| Formula | System | Theory | Remark | Result |
|---|---|---|---|---|
| Hf0.75Zr0.25O2 (Pca2₁) doped with Ge at 3.12% of the cation sublattice | no applied stress, random alloy modelled by one Hf23Zr8GeO64 SQS, single-domain, axis convention: 1 the longest axis, 3 parallel to P on the fluorite-referenced branch | r2SCAN+rVV10 | not checked against measurements | e33 -1.56 C/m2; e31 -1.96 C/m2; e32 -1.63 C/m2; e15 -0.33 C/m2; e24 0.69 C/m2 |
| polar orthorhombic (Pca21) Hf0.5Zr0.5O2 with Ca on 3.12% of the cation sites and Ta on 6.25% of the cation sites | stress-free, one quasi-random Zr15Hf14Ta2CaO64 cell, single domain, axis 1 the long one and 3 along the polarization as counted from fluorite | DFT (LDA) | not checked against measurements | e33 -1.57 C/m2; e31 -1.26 C/m2; e32 -1.50 C/m2; e15 -0.15 C/m2; e24 0.77 C/m2 |
| Mg-substituted wurtzite ZnS (25% cation-site substitution) | zero stress, single Zn36Mg12S48 SQS, monodomain state | r2SCAN+rVV10 | not checked against measurements | e33 0.34 C/m2; e31 -0.20 C/m2; e15 -0.16 C/m2; substrate-clamped piezoelectric coefficient (e31,f) -0.32 C/m2 |
| polar Pca2₁ Hf0.5Zr0.5O2 with cation-site fractions of 6.25% Ge and 6.25% Ce | no applied stress, random alloy modelled by one Hf14Zr14Ge2Ce2O64 SQS, single-domain, axis convention: 1 the longest axis, 3 parallel to P on the fluorite-referenced branch | DFT (LDA) | not checked against measurements | e33 -2.05 C/m2; e31 -1.42 C/m2; e32 -1.75 C/m2; e15 -0.16 C/m2; e24 0.98 C/m2 |
| wurtzite GaN co-doped with Be (4.17% of cation sites) and Hf (4.17% of cation sites) | zero stress, single Ga44Be2Hf2N48 SQS, monodomain state | DFT (r2SCAN) | not checked against measurements | e33 0.77 C/m2; e31 -0.39 C/m2; e15 -0.26 C/m2; substrate-clamped piezoelectric coefficient (e31,f) -0.59 C/m2 |
| Cd-substituted wurtzite ZnO (8.33% cation-site substitution) | (0001) thin film under +1% biaxial strain, one quasirandom Zn44Cd4O48 supercell, monodomain state | DFT (r2SCAN) | not checked against measurements | e33 1.45 C/m2; e31 -0.56 C/m2; e15 -0.46 C/m2; substrate-clamped piezoelectric coefficient (e31,f) -1.39 C/m2 |
| wurtzite GaN with Ca on 16.7% of the cation sites and Zr on 16.7% of the cation sites | (0001) film at -2% biaxial strain, one quasi-random Ga32Ca8Zr8N48 cell, single domain | DFT (LDA) | not checked against measurements | e33 0.99 C/m2; e31 -0.76 C/m2; e15 -0.49 C/m2; substrate-clamped piezoelectric coefficient (e31,f) -1.23 C/m2 |